compound; symmetry; case; theory; remark; result
trigonal WAsBr; P-3m1; -; PBEsol; -; average DOS within approximately ±0.4 eV of the Fermi level 0.202 states/eV per atom
spinel-type Fe2AlO4; -; -; PBEsol; -; "average DOS within approximately ±0.4 eV of the Fermi level 0.430 states/eV per atom; maximum local spin moment 3.781 μB"
trigonal NbW2Mo3C6; P3m1; +3% uniaxial strain along [11-20]; r2SCAN; -; "average DOS within approximately ±0.4 eV of the Fermi level 0.271 states/eV per atom; E(ε) − E(0) 13.59 meV/atom; uniaxial stress (tension positive) 13.83 GPa"
Cu6AsPO8; P23; -; vdW-DF; doubtful; average DOS within approximately ±0.4 eV of the Fermi level 0.202 states/eV per atom
trigonal Au2CuIn3Sn6; P3m1; -0.8% biaxial strain in the (0001) plane; PBE+D3; -; average DOS within approximately ±0.4 eV of the Fermi level 0.446 states/eV per atom
hexagonal SrGdCu10; P6/mmm; -; PBE; -; "average DOS within approximately ±0.4 eV of the Fermi level 0.628 states/eV per atom; spin polarisation of the electronic states near the Fermi level -24.31 %; maximum local spin moment 6.793 μB"
monoclinic Ti2AlN3; C2/m; -; PW91; -; average DOS within approximately ±0.4 eV of the Fermi level 0.276 states/eV per atom
trigonal Zr10AlSi6Sn; P-31m; -; PBEsol; -; average DOS within approximately ±0.4 eV of the Fermi level 0.602 states/eV per atom
cubic NiMn2S4; Fd-3m; -; WC; -; "average DOS within approximately ±0.4 eV of the Fermi level 0.520 states/eV per atom; spin polarisation of the electronic states near the Fermi level -13.78 %; maximum local spin moment 2.684 μB"
trigonal Ti2VSnSe8; P-3m1; on the lattice of Hf2VSnSe8; LDA; -; "average DOS within approximately ±0.4 eV of the Fermi level 0.554 states/eV per atom; maximum local spin moment 0.000 μB; spin polarisation of the electronic states near the Fermi level 34.93 %"
CoRu2O4; Fd-3m; -; RPBE; doubtful; average DOS within approximately ±0.4 eV of the Fermi level 1.315 states/eV per atom
monoclinic Mg6CoNi2; P2; -; LDA; -; "average DOS within approximately ±0.4 eV of the Fermi level 0.696 states/eV per atom; maximum local spin moment 0.001 μB"